DFT results

| Formula | Symmetry | System | Functional | Remark | Result |
|---|---|---|---|---|---|
| zirconium titanium silicide ZrTi2Si2 | P4/mbm | -3% strain along [001], no Poisson relaxation | PET-OMat-S (machine-learned potential) | - | elastic strain energy 8.078 meV/atom; applied uniaxial stress (σ > 0 for tension) -5.465 GPa |
| cadmium mercury sulfide CdHg3S4 | R3m | under uniaxial strain of +2.4% in the [11-20] direction | r2SCAN meta-GGA | - | elastic strain energy 2.004 meV/atom; applied uniaxial stress (σ > 0 for tension) 1.053 GPa |
| Ag4In4Se5S3 | P1 | -2% biaxial strain in the (001) plane | DFT (PBEsol) | - | elastic strain energy 4.411 meV/atom; half-trace of the in-plane stress tensor (compression negative) -1.275 GPa |
| Al2Ga2S5Se | C2 | +1.5% biaxial strain parallel to (001), zero out-of-plane strain | HSE06 hybrid DFT | doubtful: two programs disagree under PBEsol | elastic strain energy 5.970 meV/atom |
| GaAl3As2P2 | Pm | -4.5% uniaxial strain along [010], other dimensions held | r2SCAN meta-GGA | - | elastic strain energy 23.04 meV/atom; applied uniaxial stress (σ > 0 for tension) -7.842 GPa |
| Co-Pt-Ni compound CoPt2Ni9 | P-3m1 | +0.5% (0001) biaxial strain | PET-OMat-S (machine-learned potential) | - | elastic strain energy 0.707 meV/atom; half-trace of the in-plane stress tensor (compression negative) 1.941 GPa |
| Hf4Fe4Cu2Rh2AlIn3 | Fmm2 | +0.5% biaxial strain in the (001) plane | r2SCAN meta-GGA | doubtful | elastic strain energy 0.535 meV/atom; half-trace of the in-plane stress tensor (compression negative) 1.034 GPa |
| lithium magnesium bromide Li2MgBr4 | Cmmm | under uniaxial strain of +1.6% in the [010] direction | SevenNet-0 (machine-learned potential) | - | elastic strain energy 0.348 meV/atom; applied uniaxial stress (σ > 0 for tension) 0.283 GPa |